1. amorphous MoO3 surface bearing 4.1 OH groups per square nanometer, a model of the native oxide on Mo metal, reaction MoCl5 → MoCl4* + Cl* at a full inhibitor layer of (dimethylamino)trimethylsilane (bound by SiMe3(NMe2) + H* → SiC3H9* + C2H7N; 2.7 per nm²), less one molecule per cell,, 1.46 nm² of surface per supercell: r2SCAN+rVV10 (remark: not checked against measurements; a surface atom is drawn up, over an unknown barrier; one patch of a glass that a learned potential made) energy change of reaction from isolated reactants to adsorbed products -0.77 eV
2. amorphous HfO2 with 6.7 OH per nm², reaction [CH3S]* + HfCl4 → Cl* + [CH3S]HfCl3 at a full inhibitor layer of methanethiol (bound by MeSH + OH* → CH3S* + H2O; 3.3 per nm²), 1.19 nm² cell: rev-vdW-DF2//r2SCAN+rVV10 (remark: not checked against measurements; one patch of a glass that a learned potential made) ΔEr for non-interacting reactants going to non-interacting products 0.08 eV
3. disordered RuO2 layer on Ru(0001), with 3.8 OH per nm² (a model of ruthenium's native oxide), reaction O-H* + Ru(acac)3 → O-Ru(acac)2* + Hacac (Ru(acac)3 = tris(acetylacetonato)ruthenium), 1.57 nm² cell: rev-vdW-DF2//r2SCAN+rVV10 (remark: not checked against measurements; its electronic state is in doubt; one patch of a glass that a learned potential made) energy change of reaction from isolated reactants to adsorbed products -1.14 eV, ΔEr for non-interacting reactants going to non-interacting products 0.07 eV, energy of the separated products relative to the separated reactants, with surface annealing -0.98 eV, desorption energy of the gaseous by-product 1.21 eV
4. clean TiN(100) surface, reaction Mo(CO)6 → Mo(CO)5* + CO*, 1.16 nm² of surface per supercell: r2SCAN+rVV10 (remark: not checked against measurements) reaction energy before product desorption, relative to the separated reactants, with the surface annealed -2.49 eV
5. bare tungsten(110), reaction ZrCl4 → ZrCl3* + Cl* at a full inhibitor layer of aniline (bound by aniline → C6H6N* + ½ H2; 2.7 per nm²), 1.48 nm² of surface per supercell: optB88-vdW//r2SCAN+rVV10 (remark: not checked against measurements) energy change of reaction from isolated reactants to adsorbed products -1.12 eV
6. Mo(110) with a (2×1) overlayer of 0.5 ML O in threefold hollow sites, reaction MoO2Cl2 → MoO2Cl* + Cl* at a full inhibitor layer of aniline (bound by aniline → C6H6N* + ½ H2; 3.9 per nm²), less one molecule per cell,, 1.82 nm² of surface per supercell: r2SCAN+rVV10 (remark: not checked against measurements; the inhibitors move aside, over an unknown barrier) energy change of reaction from isolated reactants to adsorbed products -1.63 eV
7. Si(100)-(2×1), with one OH and one H on each dimer, and every OH on the same side of the row, reaction Ru(tmm)(CO)3 → Ru(tmm)(CO)2* + CO (Ru(tmm)(CO)3 = tricarbonyl(trimethylenemethane)ruthenium) at a full inhibitor layer of (dimethylamino)trimethylsilane (bound by SiMe3(NMe2) + H* → SiC3H9* + C2H7N; 3.4 per nm²), less one molecule per cell,, 1.18 nm² cell: optB88-vdW//r2SCAN+rVV10 (remark: not checked against measurements) energy change of reaction from isolated reactants to adsorbed products 0.91 eV, ΔEr for non-interacting reactants going to non-interacting products 0.94 eV
8. bare copper(111), reaction Al(iBu)3 → C12H26Al* + H* (by C-H scission; Al(iBu)3 = triisobutylaluminium) at a full inhibitor layer of aniline (bound by aniline → C6H6N* + ½ H2; 5.4 per nm²), 1.48 nm² of surface per supercell: rev-vdW-DF2//r2SCAN+rVV10 (remark: not checked against measurements; a surface atom is drawn up, over an unknown barrier; other bonds change too) energy change of reaction from isolated reactants to adsorbed products 0.96 eV
9. θ-TaN(0001) terminated by a full layer of NH at the next N sites, reaction N-H* + Hf(NMe2)4 → N-Hf(NMe2)3* + HNMe2 (Hf(NMe2)4 = tetrakis(dimethylamido)hafnium), 0.89 nm² of surface per supercell: r2SCAN+rVV10 (remark: not checked against measurements; its electronic state is in doubt) ΔEr for non-interacting reactants going to non-interacting products -1.12 eV
10. bare ruthenium(0001), reaction Ru(tmm)(CO)3 → Ru(tmm)(CO)2* + CO* (Ru(tmm)(CO)3 = tricarbonyl(trimethylenemethane)ruthenium) at a full inhibitor layer of butyltrihydroxysilane (bound by Si(nBu)(OH)3 → SiC4H11O3* + ½ H2; 5.1 per nm²), less one molecule per cell,, 1.57 nm² of surface per supercell: optB88-vdW//r2SCAN+rVV10 (remark: not checked against measurements; the reference layer relaxed to a lower form) energy change of reaction from isolated reactants to adsorbed products 0.57 eV
11. wurtzite CoO(0001) with 5.7 bridging OH per nm² (a model of cobalt's native oxide), reaction Ru(tmm)(CO)3 → C7H5O3Ru* + H* (by C-H scission, and then H2O leaves to the gas; Ru(tmm)(CO)3 = tricarbonyl(trimethylenemethane)ruthenium) at a full inhibitor layer of butylphosphonic acid (bound by BuPO3H2 → PC4H10O3* + H*; 2.8 per nm²), 1.40 nm² cell: optB88-vdW//r2SCAN+rVV10 (remark: not checked against measurements; this method nearly closes the oxide's gap) energy change of reaction from isolated reactants to adsorbed products 1.31 eV, ΔEr for non-interacting reactants going to non-interacting products 2.11 eV
12. NH2-covered SiO2(101) in the α-cristobalite phase with an areal density of 4.9 NH2/nm², reaction N-H* + Hf(MeCp)2Me(OMe) → N-Hf(MeCp)2Me* + MeOH (Hf(MeCp)2Me(OMe) = methoxo(methyl)bis(methylcyclopentadienyl)hafnium), 1.63 nm² of surface per supercell: HSE06-D3(BJ)//r2SCAN+rVV10 (remark: not checked against measurements; the slab has a lower form; the surface is metastable, as it has a lower form) ΔEr for non-interacting reactants going to non-interacting products 0.03 eV